Computed values

Task: estimate the LAK result for Au2Ag5PdIn2 in Pm (remark: doubtful: it includes the strain energy of another functional's geometry).
Answer: enthalpy of mixing ΔH<sub>mix</sub> from the R3m end members AuAg<sub>3</sub>In and AuPd<sub>3</sub>In -22.03 meV/atom